Computed values

formula, case, functional, result
2H-AlN, "calcium–silicon complex (Ca_{Al}–Si_{Al}), charge state +1, total spin 1/2, approximate point group C1", r2SCAN on HSE06 geometries, combined contribution of all aluminum atoms to the net spin magnetisation -0.01 electrons; combined contribution of all calcium atoms to the net spin magnetisation 0.05 electrons; combined contribution of all nitrogen atoms to the net spin magnetisation 0.96 electrons; combined contribution of all silicon atoms to the net spin magnetisation 0.00 electrons
alpha-Al2O3, "carbon–lanthanum complex (C_{Al}–La_{Al}), charge state +2, total spin 1/2, approximate point group C1", PBEsol on HSE06 geometries, combined contribution of all aluminum atoms to the net spin magnetisation 0.01 electrons; combined contribution of all carbon atoms to the net spin magnetisation 0.00 electrons; combined contribution of all lanthanum atoms to the net spin magnetisation 0.05 electrons; combined contribution of all oxygen atoms to the net spin magnetisation 0.94 electrons